Computed values

When Co3Ni (space group P2/m) is calculated with DFT-PBEsol, the minimum Ni–neighbor distance d_min is 2.429 Å.

We ran DFT-PBEsol on Li₂CoNiO₄ (space group #12) and found that its minimum Ni–neighbor distance d_min is 1.926 Å.